First-principles data

CaLaPd$_4$Ge$_2$ (space group P-6m2, No. 187)
functional: r²SCAN
calculated VBM–CBM gap: 0.00 eV

Y$_3$VCo$_8$ (space group R3m, No. 160)
functional: r²SCAN
calculated VBM–CBM gap: 0.00 eV

C$_{12}$H$_6$F$_4$ (space group P-1, No. 2)
functional: HSE
calculated VBM–CBM gap: 3.54 eV

Rb$_2$MnTeO$_6$ (space group P-31c, No. 163)
functional: HSE
calculated VBM–CBM gap: 3.87 eV

Cu2ZnSnS4 (space group P-42m)
functional: HSE
calculated VBM–CBM gap: 0.98 eV

La3Ti3O8Se2 (space group P21/m)
functional: HSE
calculated VBM–CBM gap: 1.75 eV

LaYPtGa (space group Amm2)
functional: r²SCAN
calculated VBM–CBM gap: 0.00 eV

LaCuZr$_2$N$_4$ (space group Cmcm, No. 63)
functional: HSE
calculated VBM–CBM gap: 0.88 eV

LiTl$_4$F$_5$ (space group I4/m, No. 87)
functional: HSE
calculated VBM–CBM gap: 3.26 eV

BaCaCdSb$_2$ (space group Cmc2$_1$, No. 36)
functional: HSE
calculated VBM–CBM gap: 0.76 eV

Mg$_2$CoCr$_3$S$_8$ (space group R-3m, No. 166)
functional: HSE
calculated VBM–CBM gap: 1.98 eV

FrLu3F10 (space group P3m1)
functional: HSE
calculated VBM–CBM gap: 8.90 eV

C$_8$H$_6$AgNO$_2$ (space group P2$_1$/c, No. 14)
functional: HSE
calculated VBM–CBM gap: 3.39 eV

Pr(HSeO$_3$)(SeO$_3$) (space group Pca2$_1$, No. 29)
functional: HSE
remark: 4f levels left out
calculated VBM–CBM gap: 5.17 eV

Li$_3$TbHo$_2$Se$_6$ (space group C2/m, No. 12)
functional: HSE
remark: 4f levels left out
calculated VBM–CBM gap: 2.36 eV

Ca$_5$MgCu (space group P4/mmm, No. 123)
functional: r²SCAN
calculated VBM–CBM gap: 0.00 eV

In4As3P (space group Pmm2)
functional: HSE
calculated VBM–CBM gap: 0.64 eV

C16H16BrNO (space group P21)
functional: HSE
calculated VBM–CBM gap: 4.38 eV

NaPb$_2$LaSe$_4$ (space group P2/m, No. 10)
functional: HSE
calculated VBM–CBM gap: 1.91 eV

MgTiI$_4$ (space group P2/m, No. 10)
functional: HSE
calculated VBM–CBM gap: 2.51 eV

TlH$_3$F$_4$ (space group R-3c, No. 167)
functional: HSE
calculated VBM–CBM gap: 6.26 eV

HgAs$_2$ (space group P-3m1, No. 164)
functional: r2SCAN+rVV10
calculated VBM–CBM gap: 0.23 eV

LaTh5S6 (space group C2/m)
functional: r²SCAN
calculated VBM–CBM gap: 0.00 eV

Rb$_2$PaPu$_2$S$_6$ (space group C2/m, No. 12)
functional: HSE
calculated VBM–CBM gap: 2.05 eV